DFT results

MoSeTe in P-6m2, Sb-for-Mo substitution (next to 6 Te), sublattice concentration 1/8 by LDA -> computed energy of the lowest unoccupied state relative to the highest occupied state 0.000 eV
disilver carbonate (001) in P21/m, film 4.9 angstroms in thickness by GGA-PBEsol -> surface energy σ 0.40 J/m^2
SSe5Sn2Ti in Cm, free-standing 2D crystal, 1 ML by PBE+D3(BJ) (remark: doubtful) -> vacuum work function 5.58 eV
Al2ClF5 in I4/mmm by GGA-PBEsol -> volume per atom 13.4 Å^3/atom
Fe4GeO8Zn in F-43m by RPBE -> N(E) within ~0.4 eV of EF 0.416 states/eV per atom, spin polarization near the Fermi level -76.72 %, largest on-site spin moment 3.782 μ_B
O3PdSr2, thin film exposing the (001) face, ca. 13 Å thick by optB88-vdW -> computed lowest direct band-gap energy E_dir 0.485 eV
carborundum (100) in C2/m, film 10.0 angstroms in thickness by HSE -> computed lowest direct band-gap energy E_dir 2.024 eV; vs observed: bulk SiC (3C, F-43m): smallest direct gap 5.8 eV (X5v-X1c critical point transition, assigned with band calculation, reflectivity)
ordered ZnSe0.5S0.5 in P3m1 by r²SCAN -> computed Eg 2.06 eV